DFT results

| crystal | case | functional | remark | core-level Ga 2p binding-energy shift (relative to its element's mean in the defect-free film) [eV] |
|---|---|---|---|---|
| amorphous InGaZnO4 (a-InGaZnO4) | Ga atom (with a share of the trapped electrons; neighbours O at 1.87, 1.92 and 1.96 Å; nearest metal Zn at 2.35 Å; 2.56 Å from the defect) at interstitial H (charge -1; as a hydroxyl; nearest metals Zn at 2.3 Å, Zn at 2.5 Å, Ga at 2.6 Å, Zn at 2.6 Å and Ga at 2.7 Å) | HSE06 ΔSCF on r²SCAN geometries | not checked against measurements; a learned potential made the glass; metals trap two of the electrons, and in HSE06 such forms are almost never as stable as charge +1; without the cell's charged background, about 0.2 eV higher per unit of positive charge | -0.65 |